DFT results

A surface Rh atom (bonded to 9 Rh, and to B of the adsorbate; 0.1 Å below the adsorbate-free surface's top heavy atom) beside intact adsorbed BCl3 on bare Rh(111) slab (1.01 nm⁻² coverage) was studied in PBEsol ΔSCF on r²SCAN+rVV10 geometries (remark: its lab check passed, but had no case like this; at best metastable, as a reacted form is lower), where its rhodium 3d5/2 electron binding energy below the Fermi level after calibration against a single experimental peak equals 306.99 eV and its ΔEB(Rh 3d5/2) relative to the substrate line equals -0.22 eV.